First-principles data

slab model of the orthorhombic Pca21 HfO₂ (001) surface (free-standing, 6 cation layers), polar axis along c, 1×2 supercell (52 Å²) with 2 OH⁻ adsorbed on the positive surface and 2 H⁺ on the negative surface, 1 Ba substituting for Hf and 1 oxygen vacancy, dopants in the outermost cation layer of the negative polar surface by PBEsol on r2SCAN+rVV10 geometries (remark: the same calculation in r2SCAN+rVV10 missed its lab check; the doped film is only metastable with the dopants in the middle; includes a lasting rearrangement of the host with the dopants in the middle) -> segregation energy from the film's middle (negative if favorable) -2.584 eV per Ba
otherwise H-passivated Si(111) surface, reaction SiH3CH3(g) → SiH3* + CH3* (dissociative adsorption) at two neighbouring top atoms (bare Si and bare Si), lateral cell area of 1.15 nm² by r2SCAN+rVV10 -> Si-Si distance at the transition state (a bond that the reaction forms) 3.18 Å, C-Si distance at the transition state (a bond that the reaction forms) 2.05 Å, Si-C distance at the transition state (a bond that the reaction breaks) 2.15 Å, lower bound on the transition state's imaginary frequency 370 cm-1
*Si₃H₈ + *Cl → *SiH₃SiH₂SiH₂ + *HCl on the mixed Ni/Si-terminated NiSi(111) surface by RPBE//rev-vdW-DF2 (remark: not checked against measurements) -> reaction energy (each species adsorbed separately) 0.69 eV
a Si dangling bond (backed by three Si) near the interface of Al2O3 on Si(001), 0.9 Å into the Si from interface 1, the upper (001) face of Si against Al2O3, total charge 0, reaction: Si• + H2 → Si-H + H by r2SCAN + transition-state theory with a kT/h prefactor (remark: one path at one site in one model; the bonds that change differ from those named; the released atom ends up bonded, not free; the same calculation in HSE06 missed its lab check) -> log10 of the zero-point-corrected forward rate per second (at 125 °C) 2.4, log10 of the zero-point-corrected forward rate per second (at 400 °C) 6.9, log10 of the zero-point-corrected reverse rate per second (at 125 °C) -4.3, log10 of the zero-point-corrected reverse rate per second (at 400 °C) 3.0
α-quartz GeO2 (P3121), interstitial Ti, with the pure elements as reservoirs by HSE06 (remark: a lower state may be missing; a hybrid suits this metal reservoir poorly; not checked against measurements) -> formation energy with Fermi level at valence band top (charge 0) -0.99 eV
isolated slab with 6 metal-atom layers built from bulk P21/c Hf₀.₅Zr₀.₅O₂ in the (-111) orientation, Hf and Zr in alternate planes, bare, doped with 2 Gd for Hf and 1 O vacancy per 44 Å² cell, dopants in the second cation layer by one-shot HSE06 on r2SCAN+rVV10 orbitals and geometries (remark: not checked against measurements; includes a move of the O vacancy to the surface) -> solution energy (taking up bixbyite Gd2O3 and giving off monoclinic HfO2) 0.225 eV per Gd
clean (111) surface of copper, reaction Ru(tmm)(CO)3 → Ru(tmm)(CO)2* + CO* (Ru(tmm)(CO)3 = tricarbonyl(trimethylenemethane)ruthenium) at a full inhibitor layer of ethanol (bound by EtOH → C2H5O* + ½ H2; 4.7 per nm²), less one molecule per cell,, slab cell with a surface area of 1.48 nm² by r2SCAN+rVV10 (remark: the inhibitors move aside, over an unknown barrier) -> Bader charge of the reacting Cu atom at the transition state 0.18 e, Bader charge of the reacting Ru atom at the transition state 0.62 e, Bader charge of the reacting C atom at the transition state 0.71 e
anatase titania (I4₁/amd), pair made of Y at the Ti position and F at the O position, charge state 0 by r²SCAN (remark: such values missed their lab check) -> initial-state O 1s binding-energy shift from the perfect crystal (one atom 4.0 Å from the defect's centre) 0.17 eV, initial-state O 1s binding-energy shift from the perfect crystal (mean over 2 atoms 5.0 Å from the defect's centre) -0.18 eV
bare NiAl(110), surface Ni atom (bonded to 6 Al and 4 Ni, and to Mo of the adsorbate; 0.3 Å below the adsorbate-free surface's top heavy atom) beside intact adsorbed MoO2Cl2, coverage 1.08 per nm² by PBEsol ΔSCF on r2SCAN+rVV10 geometries (remark: its lab check passed, but had no case like this) -> core-level Ni 2p3/2 binding energy (from the Fermi level, calibrated to one measured line) 853.37 eV, core-level Ni 2p3/2 binding-energy shift (relative to the substrate's own line) 0.50 eV
orthorhombic Pca2_1 ZrO₂:Ge with Ge on 6.25% of cation sites and the dopants put into adjacent cation planes in turn, the planes normal to the polar phase's c axis, Zr₃₀Ge₂O₆₄ supercell, cell shape and volume relaxed to zero stress by LDA (remark: not checked against measurements; uncertain, as one strain is very soft) -> Hill bulk modulus 211 GPa, Hill shear modulus 97 GPa
monoclinic P21/c ZrO₂ with 12.5% cation-site Sm doping and 3.12% of O sites vacant for charge compensation, zero external stress, random alloy modelled by one Zr₂₈Sm₄O₆₂ SQS by PBEsol -> mean static permittivity (at fixed strain) 20.7, lowest principal static permittivity (at fixed strain) 17.7, middle principal static permittivity (at fixed strain) 21.3, highest principal static permittivity (at fixed strain) 23.1
electron-attachment-induced cleavage of vapor-phase NiOF into neutral NiO and the atomic fluorine anion by PBE0-D3(BJ)//ωB97X-D3(BJ) (remark: not checked against measurements; the double hybrid and the other functionals disagree) -> thermochemical threshold energy at 0 K 1.32 eV
amorphous Si₃N₄ with 4.3 NH₂ and 4.3 NH per 100 Å² of surface, ZrCl4 adsorbed, slab cell with a surface area of 1.16 nm² by r2SCAN+rVV10 (remark: one patch of a glass that a learned potential made; the slab has a lower form) -> shortest distance from the molecule's Zr to the surface's N 2.34 Å, shortest distance from the molecule's Cl to the surface's H 2.39 Å, elongation of the molecule's most stretched Zr-Cl bond on adsorption 6 %, net Bader charge of the adsorbed molecule -0.21 e
interstitial oxygen just below the ruthenium (0001) surface, 3 O adatoms per cell (5.2 nm⁻²), the most weakly bound one moved to its preferred subsurface site no deeper than 2.15 Å while the rest remain adsorbed by RPBE on rescaled rev-vdW-DF2 geometries (remark: the same calculation in rev-vdW-DF2 missed its lab check on pure metals) -> energy relative to O on the surface 3.22 eV
pristine tungsten (110) substrate, Ru atom (bonded to 6 C, and to 3 W of the surface) of intact adsorbed RuCp2, areal coverage of 0.88 per square nanometer by r2SCAN+rVV10 (remark: partly dissociated, with a bond stretched by over 18%) -> shortest bond length Ru-C 2.13 Å, longest bond length Ru-C 2.35 Å, shortest bond length Ru-W (to the surface) 2.66 Å, longest bond length Ru-W (to the surface) 2.88 Å, height above the adsorbate-free surface's top heavy atom 2.2 Å
Si-N bond-breaking reaction in wet etching of silicon nitride (modeled as a SiF₃-N(SiH₃)₂ cluster) by aqueous HF₂⁻ with NH₄⁺, 1 M pre-complexed etchant, +3 explicit H2O, associative route by r2SCAN-D4/SMD//B3LYP-D4 (remark: this method missed its lab check; the change with temperature is unreliable; rough, as its top isn't a saddle; ωB97M-V's Si-N barriers are far below those from measured etch rates) -> log10 of the Eyring rate per bond in s⁻¹ (80 °C, 1 mol/L of preassociated etchant) 7.1
Si–N bond cleavage by HF together with H₃O⁺ in the silicon nitride cluster model Si(NH₂)F₂-N(SiH₃)₂ in aqueous solution, with 3 extra waters treated explicitly, 1 mol L⁻¹ preassembled etchant, via an associative path other than the lowest path identified by LC-ωPBE-D3(BJ)/SMD//B3LYP-D4 (remark: this method missed its lab check; ωB97M-V's Si-N barriers are far below those from measured etch rates) -> Gibbs energy barrier at 25 °C (largest rise from the reactants or any minimum reached first) 36.8 kJ/mol
an extra Na atom in porous organosilicate glass (SiCOH) with two methyl groups to three Si, Fermi level at mid-gap by r²SCAN (remark: not checked against measurements; the glass is a bond-switching model) -> most stable charge state 1 e
Si₂H₆ adsorbed on (112)-oriented, Si-terminated tetragonal MoSi₂ after prior adsorption of 12.1 O atoms/nm², lateral cell area: 1.24 nm² by RPBE//rev-vdW-DF2 (remark: the same calculation in rev-vdW-DF2 missed its lab check on clean surfaces; the surface itself rearranges; the layer has a lower arrangement that the search missed; may include a further rebuilding of the surface) -> adsorption energy (negative if bound) 0.09 eV
tetragonal (P42/nmc) HfO2 with Zn on 9.38% of the cation sites and compensating vacancies on 4.69% of the O sites, stress-free, one quasi-random Hf29Zn3O61 cell by LDA (remark: the same calculation in r2SCAN+rVV10 missed its lab check; the tetragonal cell is distorted, and is tetragonal only on average) -> energy relative to the polar Pca21 phase -39.8 meV per formula unit
a-InGaZnO₄ (low density, 4.75 g/cc), In atom (bonded to 6 O; 3.63 Å from the defect) at an O vacancy holding one H (charge -1; as H on metal; the missing O was bonded to 2 Ga and 1 Zn; nearest metals Zn at 1.7 Å, Ga at 1.7 Å, Ga at 2.9 Å, Ga at 3.5 Å and In at 3.8 Å) by r²SCAN (remark: such values missed their lab check, which had only other elements; a learned potential made the glass; metals trap two of the electrons, and in HSE06 such forms are almost never as stable as charge +1; the sign means little, as η is near 1) -> quadrupole coupling C_Q of ¹¹⁵In -227 MHz, field-gradient asymmetry η 0.92
bare Ru(0001) versus amorphous Ta2O5 with 4.7 OH per nm², initial uptake of tricarbonyl(trimethylenemethane)ruthenium after the inhibitor aniline (100 Pa; a full layer wherever it stays), precursor at 10 Pa by transition-state theory on optB88-vdW//r2SCAN+rVV10 (no better than guessing on published processes) (remark: r2SCAN+rVV10 missed its lab check on sticking probabilities; first steps on ideal surfaces, not a film's selectivity; one patch of a glass that a learned potential made; the slab has a lower form; this approach missed its lab check on selectivity; uptake on Ru(0001) may be too high; uptake on Ta2O5 may be too low) -> log10 of the uptake rate on Ru(0001) over that on Ta2O5 (250 °C) 22.1, log10 of the uptake rate on Ru(0001) over that on Ta2O5 (350 °C) 19.3
OH-terminated amorphous SiO₂ (4.1 OH nm⁻²), reaction O-[C3H9Si]* + SiH2(NEt2)2 → O-SiH2(NEt2)* + [C3H9Si]NEt2 (SiH2(NEt2)2 = bis(diethylamino)silane) at a full inhibitor layer of (dimethylamino)trimethylsilane (bound by SiMe3(NMe2) + H* → SiC3H9* + C2H7N; 2.8 per nm²), less one molecule per cell,, slab cell with a surface area of 1.45 nm² by HSE06-D3(BJ)//r2SCAN+rVV10 (remark: not checked against measurements; from a constrained structure, not a true saddle; one patch of a glass that a learned potential made; the slab has a lower form) -> transition-state energy (relative to the separated reactants) 1.46 eV, activation barrier (from the adsorbed state) 2.21 eV
O vacancy with added N near the amorphous Al₂O₃/amorphous InGa₃Zn₂O₈ interface, d_int = 2.6 Å (in a-InGa₃Zn₂O₈, from interface #1) by TASK (remark: one site in one model; the glass itself may hold the carrier; includes a wider rearrangement of the stack; the same calculation in HSE06 missed its lab check) -> transition level above valence band of amorphous InGa3Zn2O8 (+2/+1) 0.57 eV